Mg3Zn4O7 (C2/m), neutral Zn vacancy (site 2 of 2), 28-atom cell by MS0 → total magnetization of the cell 2 μ_B, maximum atom-resolved spin moment 0.278 μ_B